{"compound": "Ga DB backed by three N atoms near the interface of SiO₂ with the polar faces of Al₀.₂₅Ga₀.₇₅N", "system": "0.6 Å into the Al0.25Ga0.75N from interface 1, the metal face, (0001), of Al0.25Ga0.75N against SiO2, total charge +1, reaction: Ga-H + H on an anion → bare Ga + H2", "method": "HSE06 + transition-state theory with a kT/h prefactor", "remark": "one path at one site in one model; not checked against measurements", "log10 k_r (s⁻¹, ZPE-corrected, T = 125 °C)": 10.2, "log10 k_r (s⁻¹, ZPE-corrected, T = 400 °C)": 11.5}
{"compound": "gas-phase reaction CuCp(SMe2) → CuCp + Me2S", "method": "a collision-limit estimate on CCSD(T)//PBE0-D3(BJ)", "remark": "not checked against measurements", "log10 of the upper-bound first-order rate constant (s⁻¹) in the high-pressure limit at 200 °C": -1.7, "log10 of the upper-bound first-order rate constant (s⁻¹) in the high-pressure limit at 300 °C": 1.6, "log10 of the upper-bound first-order rate constant (s⁻¹) in the high-pressure limit at 400 °C": 4.0}